DFT-r2SCAN predicts that ZrMnCoPt (F4̄3m, No. 216) has a net magnetic moment μ of 1.50 μB/atom.

DFT-r2SCAN predicts that TmWIr₆ (Fm3̄m, No. 225) (remark: 4f moments left out) has a net magnetic moment μ of 0.00 μB/atom.

r²SCAN+U gives BaMoO₃ (P4/mbm, No. 127) a net magnetic moment μ of 0.00 μB/atom.

DFT-r2SCAN predicts that KAgPbF₆ (R3, No. 146) has a net magnetic moment μ of 0.00 μB/atom.